DFT results

CaPd3B in P4mm / SevenNet-l3i5 (machine-learned potential) / formation energy: -0.6 eV/atom
LaHBr2 in R3m / RPA@r2SCAN / formation energy: -1.8 eV/atom
BeCd2Se3 in Cc / r2SCAN meta-GGA / formation energy: -0.8 eV/atom
Ag2HgSnSeS3 in Cm / PET-OMAD-S+D3(BJ) (machine-learned potential) / formation energy: -0.2 eV/atom
Na2SrSiO4 in I-42m / PBEsol+D3 / formation energy: -2.6 eV/atom
Ge2SSe3 in C2/m / rVV10 / formation energy: -0.1 eV/atom
HfNbRuCu in Pmmm / MACE-MPA-0 (machine-learned potential) / formation energy: -0.2 eV/atom
lanthanum disulphide in C2/m / RPA@r2SCAN / formation energy: -2.1 eV/atom; vs observed: LaS2 (phase not stated): formation enthalpy -148.3 kcal/mol (298 K)
In2Ga2N3As in Pm / r2SCAN-L (remark: doubtful: it includes the strain energy of another functional's geometry) / formation energy: -0.1 eV/atom
D019 MoIr3 / PET-OMat-S (machine-learned potential) / formation energy: -0.4 eV/atom
ordered Mg0.5Zn1.5Ag in P6/mmm / PET-OMAD-S (machine-learned potential) / formation energy: -0.1 eV/atom
CaSrGaSi in Amm2 / r2SCAN meta-GGA / formation energy: -0.6 eV/atom
Zr3Ti3Zn2Si in P-62m / r2SCAN meta-GGA / formation energy: -0.4 eV/atom
ordered Mg0.25Cd0.25Zn0.5Se0.75S0.25 in Cm / r2SCAN+D3(BJ)-ATM / formation energy: -1.0 eV/atom
Mg2ZrO4 in C2/m / MACE-MPA-0 (machine-learned potential) / formation energy: -3.1 eV/atom
Mg2Pd in I4/mcm / TPSS / formation energy: -0.5 eV/atom
Au2HgSnTe4 in I-42m / MACE-MPA-0 (machine-learned potential) / formation energy: -0.1 eV/atom
ordered Hf0.5Ti0.5Sn in P4/mmm / r2SCAN+rVV10 / formation energy: -0.3 eV/atom
TiNbGa2As2 in P4mm / r2SCAN meta-GGA / formation energy: -0.5 eV/atom
potassium tellurate(VI) in I4/mmm / r2SCAN meta-GGA / formation energy: -1.6 eV/atom
Ta2ZnC in R-3m / PET-MAD-S 1.6 (machine-learned potential) / formation energy: -0.5 eV/atom
MgP3 in R-3m / DFT-LDA (remark: doubtful: it includes the strain energy of another functional's geometry) / formation energy: -0.1 eV/atom
CaZnN in P4_2/mmc / HSE06 hybrid DFT / formation energy: -0.3 eV/atom
ordered Mg1.5Zn0.5Ag in P4/mmm / r2SCAN meta-GGA / formation energy: -0.2 eV/atom